[r2SCAN] K3O (R-3c, No. 167): density = 1.15 g/cm³, energy above competing phases = 27 meV/atom, cohesive energy = 2.20 eV/atom, states at Fermi level = 0.38 per eV per atom
[r2SCAN] Be2Al3BS8 (C2, No. 5): net magnetic moment = 0.0 μB/atom
[r2SCAN+rVV10] BeInAlSiAs4 (I-4, No. 82), (211) face: surface energy = 1.0 J/m2
[r2SCAN+rVV10] NaAl(CN2)2 (Pnma, No. 62): density = 1.99 g/cm³, energy above competing phases = 84 meV/atom, cohesive energy = 5.51 eV/atom
[r2SCAN+rVV10] Tl2PbTeCl2 (I4/mmm, No. 139): net magnetic moment = 0.0 μB/atom
[HSE06] SiTe2O8 (P-1, No. 2): calculated band gap = 3.6 eV
[r2SCAN] Li3La2BiTe2O12 (I4122, No. 98): net magnetic moment = 0.0 μB/atom
[rev-vdW-DF2] PbSb2Te4 (R-3m, No. 166): net magnetic moment = 0.0 μB/atom
[r2SCAN+rVV10] Li2B (Cmcm, No. 63), (001) face: work function = 2.7 eV
[r2SCAN] LiYMgF6 (P312, No. 149): calculated least direct gap = 8.69 eV
[r2SCAN] CaSiN2 (calcium silicon nitride) (Pna21, No. 33), (210) face (remark: may be polar): surface energy = 1.6 J/m2
[HSEsol] CdSiP2 (Pna21): calculated least direct gap = 2.35 eV, calculated band gap with spin-orbit coupling = 2.26 eV, density = 4.04 g/cm³, energy above competing phases = -111 meV/atom; vs measured: CdSiP2 (I-42d): density = 3.97 g/cm³ (298 K, pycnometry); CdSiP2 (chalcopyrite, I-42d): smallest direct gap = 2.71 eV (90 K, thermoreflectance), band gap = 2.2 eV (0 K)
[PBEsol] LiYSi (P63/mmc, No. 194), (0001) face: work function = 2.2 eV
[r2SCAN+U] Li3Ag4Fe2Cr3O16 (Cm, No. 8): density = 5.00 g/cm³
[r2SCAN+rVV10] Li8Cu3HgGe4 (P-43m, No. 215), (111) face: surface energy = 0.9 J/m2
[r2SCAN] NbNF (I41md, No. 109): bulk modulus = 116 GPa